{"compound": "Σ55 (756)[11-2] symmetric tilt grain boundary in bcc Mo", "method": "r2SCAN meta-GGA", "closest Mo-Mo approach [Å]": 2.39}
{"compound": "the Σ5 (001) twist grain boundary in C11b MoSi2", "method": "r2SCAN meta-GGA", "closest Mo-Mo approach [Å]": 3.15, "d_min(Mo-Si) [Å]": 2.50, "closest Si-Si approach [Å]": 2.21}